Simulation summary

MgZr2N [R3m], (11-20) surface, 6.5 Å film; HSE06; density of electronic states g(E) within roughly 0.2 eV on either side of the Fermi level 0.606 states/eV per atom
tetragonal WPt<sub>2</sub>Ni intermetallic [I4/mmm], (100) slab, 3.8 Å slab; r²SCAN; density of electronic states g(E) within roughly 0.2 eV on either side of the Fermi level 1.212 states/eV per atom
PtPd6Au2 [C2/m], (100) surface, 16.7 Å film; BEEF-vdW; density of electronic states g(E) within roughly 0.2 eV on either side of the Fermi level 1.623 states/eV per atom
HfNb2Sn [P21/m], (010) surface, 7.2 Å film; PBEsol; density of electronic states g(E) within roughly 0.2 eV on either side of the Fermi level 1.202 states/eV per atom
orthorhombic ZrCuSn intermetallic [Pnma], (010) slab, 4.3 Å slab; r²SCAN; density of electronic states g(E) within roughly 0.2 eV on either side of the Fermi level 0.715 states/eV per atom
Sr2Cu [C2/m]; r²SCAN; density of electronic states g(E) within roughly 0.2 eV on either side of the Fermi level 0.749 states/eV per atom
rhombohedral AgSnBi intermetallic [R-3m], (11-20) slab, 6.7 Å slab; HSE06 (remark: doubtful); density of electronic states g(E) within roughly 0.2 eV on either side of the Fermi level 0.228 states/eV per atom
tetragonal Mg<sub>5</sub>Pd<sub>4</sub>In<sub>4</sub> intermetallic [I4/m], (110) slab, 8.6 Å slab; vdW-DF2 (remark: doubtful); density of electronic states g(E) within roughly 0.2 eV on either side of the Fermi level 0.373 states/eV per atom
Hf<sub>2</sub>IrPd intermetallic, (001) slab, thickness: approx. 9 Å, indexing: ordered cell, substitution: Co for outermost Ir; PBEsol; density of electronic states g(E) within roughly 0.2 eV on either side of the Fermi level 0.751 states/eV per atom
monoclinic La<sub>5</sub>P<sub>4</sub>Sb [C2/m]; HSE06; density of electronic states g(E) within roughly 0.2 eV on either side of the Fermi level 0.047 states/eV per atom
RuWO5 [Pmma], (100) surface, 3.8 Å film; mBEEF (remark: doubtful); density of electronic states g(E) within roughly 0.2 eV on either side of the Fermi level 0.478 states/eV per atom
tetragonal SrMgPd<sub>2</sub>Ga intermetallic [I-4m2], (100) slab, 6.3 Å slab; HSE06; density of electronic states g(E) within roughly 0.2 eV on either side of the Fermi level 0.441 states/eV per atom
monoclinic PdAu<sub>2</sub>Zn<sub>6</sub> intermetallic [C2/m], (100) slab, 16.7 Å slab; HSE06; density of electronic states g(E) within roughly 0.2 eV on either side of the Fermi level 0.244 states/eV per atom
La5Ag4 [C2/m], (010) surface, 6.0 Å film; HSE06; density of electronic states g(E) within roughly 0.2 eV on either side of the Fermi level 0.860 states/eV per atom
Ti<sub>2</sub>MoGe<sub>2</sub>Si<sub>4</sub>, (001) slab, film thickness ~13 Å, plane indexed on the ordered lattice; HSE06; density of electronic states g(E) within roughly 0.2 eV on either side of the Fermi level 0.500 states/eV per atom
ScZrBi intermetallic, (001) slab, thickness: approx. 8 Å, indexing: ordered cell, substitution: Hf for outermost Sc; HSE06; density of electronic states g(E) within roughly 0.2 eV on either side of the Fermi level 0.819 states/eV per atom